DFT results

r2SCAN on r2SCAN+rVV10 geometries gives a free-standing (001) film of 6 cation layers cut from polar orthorhombic (Pca21) HfO2 (polar axis c, 1×2 cell, with 2 × (OH⁻ added on the positive face and H⁺ added on the negative face), doped with 1 Be for Hf and 1 O vacancy per 52 Å² cell, dopants in the outermost cation layer at the polarization's positive face) (remark: the same calculation in r2SCAN+rVV10 missed its lab check; includes a lasting rearrangement of the host; the doped film is only metastable with the dopants in the middle) a segregation energy from the film's middle (negative if favorable) of -1.197 eV per Be.